At the DFT-LDA level, La3MgN (P4/mmm) shows a density of electronic states g(E) within roughly 0.2 eV on either side of the Fermi level of 0.864 states/eV per atom.